Simulation summary

Cu2ZnSiSTe3 in Cm, point defect Ga_{Zn}, on 1 of 4 sublattice sites by PET-OMAD-S+D3(BJ) (machine-learned potential) → substitution energy 0.59 eV
Ti2Ni2GeSi(010) in Pmc2_1, 7.0 Å thick layer by HISS → work function 4.05 eV
Pd5Te(010) in Cmmm, 11.5 Å thick layer by r²SCAN+SOC (remark: doubtful: it includes the strain energy of another functional's geometry) → surface energy 1.60 J/m²
La2TaNbO8 in P2, point defect P_{O} (site 1 of 4), doped with 12.5% phosphorus by HSE06 → calculated widest gap near the Fermi level 1.494 eV, calculated gap between filled and empty levels 1.494 eV, net spin moment of the cell 1 μB, largest spin moment on one atom 0.382 μB
Pb3SeTe2(010) in C2/c, 6.7 Å thick layer by mBEEF → ionization energy 4.60 eV
CuGeAsSe(11-20) in R3m, 7.9 Å thick layer by BEEF-vdW → ionization energy 5.22 eV
Pb5S2SeTe2 in C2/m, (010) surface, 6.5 Å film by HSE06 → electron affinity 4.10 eV
SrMgCu2Zn2(11-20) in P-3m1, 4.3 Å thick layer by r2SCAN (remark: doubtful) → density of states within about 0.2 eV of the Fermi level 0.671 states/eV per atom
Hf2NbC3 in P-3m1, neutral Nb-on-Hf antisite, 24-atom cell, from the pure elements by LDA (remark: doubtful: it includes the strain energy of another functional's geometry) → formation energy 0.89 eV
GdMnSb2O8 in P2 by optB86b-vdW+U+SOC (remark: doubtful: it includes the strain energy of another functional's geometry) → energy of mixing from GdSbO4 and MnSbO4 in the P2/c structure 62.41 meV/atom
MnCo5Ni2 in P4/mmm, neutral point defect V_{Co} (next to 8 Co and 4 Ni), supercell of 32 atoms by r2SCAN → density of states within about 0.4 eV of the Fermi level 0.812 states/eV per atom, spin polarisation near the Fermi level -63.61 %, net spin moment of the cell 54.98 μB, largest spin moment on one atom 3.602 μB
SrRh6SbAs3 in P-6m2, neutral point defect Sr_{i}, supercell of 33 atoms by mBEEF → density of states within about 0.4 eV of the Fermi level 0.458 states/eV per atom
V4Ru4Ir5 in I4/m by PBEsol → density of states within about 0.4 eV of the Fermi level 0.919 states/eV per atom
AlSiP3(001) in Pnma, 6.1 Å thick layer by revTPSS → electron affinity 3.92 eV
NiAs-type TiSe, point defect Mn_{Ti}, on 1 of 18 sublattice sites by LDA → density of states within about 0.4 eV of the Fermi level 0.963 states/eV per atom, spin polarisation near the Fermi level -2.77 %, net spin moment of the cell 2.564 μB, largest spin moment on one atom 3.487 μB
thortveitite-type Ca2As2O7 in C2/m, (110) surface, 11.1 Å film by HISS (remark: doubtful: the cells may differ in a second way, such as a distortion that only some of them made, so their differences needn't come from the stated change) → ionization energy 8.52 eV